Within HSE06, KNa2YBrCl5 [P1] is found to have an energy of mixing from KNa2YCl6 and KNa2YBr6 in the R3 structure of -0.784 meV/atom.